Calculated properties

AgMn(IO3)3 (space group P-1) / r2SCAN+rVV10 / E$_{f}$ -0.64 eV/atom